Calculated properties

Crystal  Space group  Case  Functional  Remark  Result
HoPt  Pnma  (211)-oriented surface  r2SCAN meta-GGA  -  surface energy 1.34 J/m2
Ta6RhAu  Pm-3  -  r2SCAN meta-GGA  -  net spin moment 0.00 μB per atom
Mg2Cd3TeS4  Cm  -  r2SCAN+rVV10  -  ΔHf -1.05 eV atom⁻¹
LaAuO3  Pbcm  -  MPB, on r2SCAN with the gap of HSE06  -  lower wavelength bound of a waveguide's anomalous-dispersion regime 673 nm
Ba2NdAlO5  P21  (001)-oriented surface  r2SCAN+rVV10  -  surface energy 1.17 J/m2
Pr2CuFeO6  P21/c  -  r2SCAN+U  -  mean free path at which the normalized cumulative κph reaches 0.5 at 300 K in r²SCAN+U BTE calculations 47.3 nm; r2SCAN+U BTE 4ph share of heat-carrying phonon scattering at T = 300 K 4.3 %
SbTe2  P-3m1  (11-22)-oriented surface  r2SCAN+rVV10  -  vacuum work function 4.60 eV
L10 PdZn  -  -  r2SCAN meta-GGA  -  degree of current spin polarization (negative when minority-spin dominated) 0.00 %; minimum plasma frequency over all directions 6.36 eV; largest principal value of the plasma frequency tensor 9.26 eV; resistivity–MFP product 10.9 10⁻¹⁶ Ω m²; ρ0λ along the optimal transport axis 7.2 10⁻¹⁶ Ω m²; ρ0λ along the worst transport axis 14.7 10⁻¹⁶ Ω m²
CdZn3Se4  P-43m  -  r2SCAN meta-GGA  -  bulk elastic modulus 61 GPa
MgHgCd2S4  Pmn21  -  r2SCAN+rVV10  -  modulus of rigidity 16 GPa; Young modulus 45 GPa
CaTi(BO3)2  R-3  -  HSE06 hybrid DFT  -  net spin moment 0.00 μB per atom
PrNHCl  Pnma  -  HSE06 hybrid DFT  4f levels left out  calculated electronic band gap 4.00 eV
Zr3InN  Cmcm  -  r2SCAN meta-GGA  -  bulk elastic modulus 134 GPa
Er2Pd3Ga5  Cmc21  -  r2SCAN meta-GGA  -  ΔHf -0.79 eV atom⁻¹
AgZn2InTe4  I-4  -  r2SCAN meta-GGA  -  calculated electronic band gap 0.87 eV
SrIn2As2  R-3m  -  r2SCAN meta-GGA  -  modulus of rigidity 32 GPa; Young modulus 79 GPa
In2GeTe4  I-4  -  r2SCAN meta-GGA  -  ion-clamped dielectric constant 10.83
Cu2CdSnTe2Se2  Fmm2  (011)-oriented surface  r2SCAN meta-GGA  -  surface energy 0.35 J/m2
TiOF  P42/m  -  r2SCAN meta-GGA  -  modulus of rigidity 56 GPa; Young modulus 148 GPa
Sr12Al14O33  I-4  -  r2SCAN+rVV10  -  net spin moment 0.00 μB per atom
Zn2SiO4-III  -  -  r2SCAN meta-GGA  -  r2SCAN-BTE phonon thermal conductivity at 300 K, maximised over all directions 12.80 W m⁻¹ K⁻¹
Ag2HgSiS4  I-42m  -  HSE06 hybrid DFT  -  calculated min. direct gap 1.73 eV
majindeite (Mg2Mo3O8)  -  (11-20)-oriented surface  r2SCAN+U  -  surface energy 1.49 J/m2
Hf5In  P4/mmm  -  r2SCAN meta-GGA  -  D_calc 12.74 g/cm^3; energy above the lowest-energy combination of other phases 20 meV per atom; energy of cohesion 5.81 eV atom⁻¹; DOS(EF) 0.87 per eV per atom